Calculated properties

trigonal HfSSe [P-3m1], 2 GPa by PBE+D3(BJ) → min. optical phonon freq. at Γ (imag. as negative) 31.49 1/cm